Calculated properties

TaRhNiCu (I-4m2), (100) face, 7.6 Å thick film by HSE12s → work function φ 4.53 eV
ScZr2Co, (100)-oriented slab, ~9 Å thick, indexed on the ordered crystal's axes by PBEsol → work function φ 3.61 eV
LaIr2GeSi (I4mm), (100) face, 8.3 Å thick film by r2SCAN → work function φ 4.05 eV
NaCl-type indium(III) arsenide, (110) face, 16.0 Å thick film by HSE06 → work function φ 4.74 eV [lab value: InAs (F-43m): work function = 4.9 eV (single crystal, (110) face, n-type)]
Co2NiCu (P3m1), (11-20) face, 7.4 Å thick film by PBEsol → work function φ 4.48 eV
Zr5C4N (Immm), (010) face, 7.0 Å thick film by PBEsol → work function φ 3.46 eV
iridium dioxide, (100)-oriented slab, thickness t ≈ 9 Å by optB86b-vdW → work function φ 6.48 eV
Rh3Ni (Pmmm), (110) face, 10.8 Å thick film by r2SCAN → work function φ 5.15 eV
SrNiGe2 (Cmmm), (100) face, 6.2 Å thick film by PBEsol → work function φ 3.73 eV
Fe3Sn (Pm-3m), (111) surface, 6.5 Å film by TM → work function φ 4.51 eV
WGeAs (C2/m), (010) face, 4.9 Å thick film by HISS (remark: doubtful) → work function φ 4.86 eV
Sc3CoGa3Sn2 (P-62m), (10-10) face, 18.0 Å thick film by PBEsol → work function φ 3.94 eV
Lu2BiO2, (101)-oriented slab, ~7 Å thick, indexed on the ordered crystal's axes by r2SCAN (remark: doubtful) → work function φ 2.84 eV
6R-calcium disilicide (R-3m), (11-20) face, 3.9 Å thick film by mBEEF → work function φ 3.79 eV
TiCoGe (P6_3mc), (10-10) face, 10.3 Å thick film by PBEsol → work function φ 4.80 eV
TaCoNi (I4mm), (100) surface, 6.2 Å film by PBEsol → work function φ 4.34 eV
Rh2AgSi (P4/mmm), (110) face, 6.1 Å thick film by r2SCAN+SOC → work function φ 4.90 eV
IrCu (C2/m), (100) face, 10.7 Å thick film by HSE03 → work function φ 5.01 eV
TaWMo2, (010)-oriented slab, ca. 9 Å thick, in the ordered crystal's own setting, outermost Mo sites occupied by Ru by LDA → work function φ 4.82 eV
LuH2Br, neutral V_Lu in a sheet, 32-atom simulation cell by r2SCAN (remark: doubtful) → work function φ 6.81 eV
Ti2Co2Pd (P4/mbm), (100) face, 13.5 Å thick film by r2SCAN → work function φ 3.97 eV
HfPdCu, (110)-oriented slab, ~7 Å thick, outermost Cu replaced by Zn by LDA → work function φ 4.74 eV
Zr2AuAg (P4mm), (110) face, 7.4 Å thick film by PBEsol → work function φ 4.15 eV
YPt2Sn (P6_3/mmc), (10-10) face, 11.7 Å thick film by r2SCAN+rVV10+SOC → work function φ 3.86 eV